formula, symmetry, system, method, electron affinity [eV]
monoclinic Ga4AlN3P2(100) slab, "C2, No. 5", 11.5 Å thick, DFT (r2SCAN), 4.9
KAs, P212121, "(001) surface, 17.3 Å film", WC, 0.7